First-principles data

When wurtzite GaN with B on 20.8% of the cation sites (stress-free, one quasi-random Ga38B10N48 cell, lowest unconstrained path found for polarization reversal in 48 formula units) is calculated with DFT-LDA (remark: not checked against measurements), the switching barrier is 119.1 meV per formula unit.

We ran DFT (PBEsol) on polar orthorhombic (Pca21) ZrO2 with Gd on 12.5% of the cation sites, Si on 6.25% of the cation sites and compensating vacancies on 3.12% of the O sites (stress-free, one quasi-random Zr26Gd4Si2O62 cell, lowest unconstrained path found for polarization reversal in 32 formula units) (remark: not checked against measurements; the polar phase is strongly distorted; may be too low) and found that its switching barrier is 68.3 meV per formula unit.

When Pca2₁ Hf0.5Zr0.5O2 with 6.25% Gd on cation sites, compensated by vacancies on 1.56% of O sites ((001) layer, 0% biaxial strain, one quasi-random Hf15Zr15Gd2O63 structure, lowest polarization-inversion path found with no constraint on the path, 32 formula units) is calculated with HSE06 on r2SCAN+rVV10 geometries (remark: not checked against measurements; the path passes a structure below both polar states), the switching barrier is 34.8 meV per formula unit.

We ran HSE06 on r2SCAN+rVV10 geometries on Al- and Nb-codoped o-HfO2 (Pca2₁), Al at 3.12% and Nb at 3.12% of the cation sublattice (σ = 0, Hf30AlNbO64 SQS (one configuration), lowest path found for P reversal of 32 f.u., no constraint on the path) (remark: not checked against measurements) and found that its switching barrier is 52.1 meV per formula unit.

We ran DFT-LDA on o-HfO2 (Pca2₁, polar) with 1.56% of O sites vacant and uncompensated ((111) film at 0% biaxial strain, Hf32O63 cell, uniform polarization reversal with oxygen crossing the cation planes, through Pbcm) (remark: not checked against measurements) and found that its switching barrier is 158.8 meV per formula unit, its energy of the reversed state relative to the start, with the dopants left in place is 0.1 meV per formula unit and its spontaneous polarization (half the charge switched along c) is 66.6 μC/cm².

We ran HSE06 on r2SCAN+rVV10 geometries on polar orthorhombic (Pca21) ZrO2 with Ni on 3.12% of the cation sites and compensating vacancies on 1.56% of the O sites (stress-free, one quasi-random Zr31NiO63 cell, uniform polarization reversal with the polar and spacer layers swapping roles) (remark: not checked against measurements) and found that its switching barrier is 44.8 meV per formula unit.

When Pca2₁ ZrO2 with 6.25% Al on cation sites, compensated by vacancies on 1.56% of O sites ((001) layer, -1% biaxial strain, one quasi-random Zr30Al2O63 structure, lowest polarization-inversion path found with no constraint on the path, 32 formula units) is calculated with HSE06 on r2SCAN+rVV10 geometries (remark: not checked against measurements), the switching barrier is 43.7 meV per formula unit.

We ran HSE06 on r2SCAN+rVV10 geometries on Ta,N-codoped polar orthorhombic ZrO2 (Pca2₁) with Ta on 3.12% of cation sites and N on 1.56% of anion sites (all stresses relaxed to zero, one SQS model Zr31TaO63N, homogeneous (not domain-wall) switching with polar and spacer layers swapped) (remark: not checked against measurements; the band's highest image may be no saddle; may be too low, as this method's own top may lie elsewhere; another path to the same state is lower) and found that its switching barrier is 41.0 meV per formula unit.

We ran HSE06 on r2SCAN+rVV10 geometries on wurtzite AlN alloyed with Sc at 33.3% of the cation sites ((0001) thin film, in-plane biaxial strain 0%, one Al32Sc16N48 quasirandom supercell, homogeneous ferroelectric switching along the path through the planar h-BN-like configuration) (remark: not checked against measurements) and found that its switching barrier is 227.4 meV per formula unit.

We ran DFT (PBEsol) on wurtzite AlN with Zn on 8.33% of the cation sites and Hf on 8.33% of the cation sites (stress-free, one quasi-random Al40Zn4Hf4N48 cell, lowest unconstrained path found for polarization reversal in 48 formula units) (remark: not checked against measurements) and found that its switching barrier is 80.7 meV per formula unit.

We ran r2SCAN meta-GGA on wurtzite GaN with B on 4.17% of the cation sites ((0001) film at -1% biaxial strain, one quasi-random Ga46B2N48 cell, lowest unconstrained path found for polarization reversal in 48 formula units) (remark: not checked against measurements) and found that its switching barrier is 114.3 meV per formula unit.

When polar orthorhombic (Pca21) HfO2 with Sc on 12.5% of the cation sites and F on 6.25% of the anion sites (stress-free, one quasi-random Hf28Sc4O60F4 cell, uniform polarization reversal with oxygen crossing the cation planes, through Pbcm) is calculated with DFT-LDA (remark: not checked against measurements), the switching barrier is 145.4 meV per formula unit, the energy of the reversed state relative to the start, with the dopants left in place is -0.1 meV per formula unit and the spontaneous polarization (half the charge switched along c) is 63.8 μC/cm².

We ran r2SCAN+rVV10 on wurtzite AlN alloyed with Sc at 4.17% of the cation sites (σ = 0, Al46Sc2N48 SQS (one configuration), lowest path found for P reversal of 48 f.u., no constraint on the path) (remark: not checked against measurements) and found that its switching barrier is 87.6 meV per formula unit.

When wurtzite GaN with Be on 6.25% of the cation sites and compensating vacancies on 2.08% of the N sites (σ = 0, Ga45Be3N47 SQS (one configuration), lowest path found for P reversal of 48 f.u., no constraint on the path) is calculated with HSE06 on r2SCAN+rVV10 geometries (remark: not checked against measurements), the switching barrier is 104.0 meV per formula unit.

We ran r2SCAN+rVV10 on polar orthorhombic (Pca21) HfO2 with Ba on 3.12% of the cation sites and compensating vacancies on 1.56% of the O sites ((001) film at -3% biaxial strain, one quasi-random Hf31BaO63 cell, lowest unconstrained path found for polarization reversal in 32 formula units) (remark: not checked against measurements; the path passes a structure below both polar states) and found that its switching barrier is 31.6 meV per formula unit.

When wurtzite GaN with Zn on 6.25% of the cation sites and compensating vacancies on 2.08% of the N sites (stress-free, one Ga45Zn3N47 SQS, homogeneous ferroelectric reversal along the path through the layered-hexagonal nonpolar reference) is calculated with r2SCAN+rVV10 (remark: not checked against measurements), the switching barrier is 441.5 meV per formula unit and the energy of the reversed state relative to the start, with the dopants left in place is 11.3 meV per formula unit.